RhCo₃ (space group Cmmm) / DFT-PBE / a-axis length: 5.170 Å / length of lattice vector b: 14.19 Å / unit-cell parameter c: 2.592 Å / crystal density: 9.774 g/cm3 / average nearest-neighbor distance: 2.493 Å / minimum first-shell distance around Rh: 2.571 Å
PtPdSi₂ (space group Pmn2₁), -3% biaxial (001) strain at constant perpendicular cell length / SevenNet-0 (machine-learned potential) / strain energy: 27.71 meV atom⁻¹ / average in-plane normal stress (+ tensile, − compressive): -10.33 GPa